Simulation summary

When Nb4ZnGe in P4/mcc is calculated with r²SCAN, the shortest Ge–Ge bond length is 2.60 Å, the shortest Zn–Zn bond length is 2.60 Å and the shortest Nb–Zn bond length is 2.69 Å.
When monoclinic Ag1 Hf1 In1 Te3 in P2_1/m is calculated with r2SCAN+rVV10, the shortest Ag–Te bond length is 2.76 Å, the shortest Hf–Te bond length is 2.84 Å and the shortest In–Te bond length is 3.36 Å.